First-principles data

## N4Si3 (P63/m), beta-Si3N4 structure type, [10-10] compression test, cell otherwise relaxed
HSE06 on r²SCAN geometries results
remark: not checked against measurements
ideal compressive strength (estimated at r2SCAN's peak strain): 30.5 GPa

## Al (Fm-3m), in compression along [100], other stresses relaxed
r2SCAN results
remark: not checked against measurements
ideal compressive strength (first peak of the true stress): 9.40 GPa
engineering compressive strain at the peak stress: 11.2 %
ratio of the ideal strength to the Young's modulus: 0.094

## Ru (P63/mmc), under uniaxial compression along [0001], all other stress components relaxed
RPBE results
remark: not checked against measurements
ideal compressive strength (first peak of the true stress): 66.0 GPa
engineering compressive strain at the peak stress: 14 %

## Si2W (I4/mmm), C11b crystal, compressed along [110], cell otherwise free to relax
PBEsol results
remark: not checked against measurements; in r2SCAN an instability sets in before the peak
ideal compressive strength (first peak of the true stress): 94.9 GPa
engineering compressive strain at the peak stress: 17.1 %

## CoSi2 (Fm-3m), fluorite, under uniaxial compressive stress in the [111] direction
PBEsol results
remark: not checked against measurements; in r2SCAN an instability sets in before the peak
ideal compressive strength (first peak of the true stress): 57.8 GPa
engineering compressive strain at the peak stress: 18 %

## GaN (P63mc), wurtzite, uniaxial compression along [0001], all other stress components relaxed
PBEsol results
remark: not checked against measurements
ideal compressive strength (first peak of the true stress): 30.9 GPa
engineering compressive strain at the peak stress: 12 %

## HfO2 (P21/c), baddeleyite cell with a < b < c and monoclinic angle 100°, compressed in the [010] direction, free to deform laterally and in shear
HSE06 on r²SCAN geometries results
remark: not checked against measurements; in r2SCAN an instability sets in before the peak
ideal compressive strength (estimated at r2SCAN's peak strain): 26.3 GPa

## CSi (P63mc), 4H polytype, [2-1-10] uniaxial compression, all other stress components zero
r2SCAN results
remark: not checked against measurements; in r2SCAN an instability sets in before the peak
ideal compressive strength (first peak of the true stress): 151.3 GPa
engineering compressive strain at the peak stress: 20 %
ratio of the ideal strength to the Young's modulus: 0.301